HCl-dosed hydroxylated m-ZrO2(-111), 4.5 bridging OH/nm² before dosing and 0.8 HCl/nm² adsorbed, 1.33 nm² cell
functional: r2SCAN+rVV10
remark: a rebuilt layer, which a real surface needn't reach; from a provisional projection
initial mean ICOHP of intact Zr–O backbonds, surface Zr later bonded to 1 added Cl: -3.87 eV
final-state average ICOHP of the unbroken back bonds to O of surface Zr atoms having 1 added Cl neighbors: -4.05 eV

SrO-terminated tetragonal SrTiO3(001), initially clean, with 14.9 HCl nm⁻² adsorbed, 1.21 nm² cell
functional: r2SCAN+rVV10
remark: a lower structure may exist; a rebuilt layer, which a real surface needn't reach; from a provisional projection
initial mean ICOHP of intact Ti–O backbonds, surface Ti later bonded to 1 added Cl: -4.44 eV
final-state average ICOHP of the unbroken back bonds to O of surface Ti atoms having 1 added Cl neighbors: -4.60 eV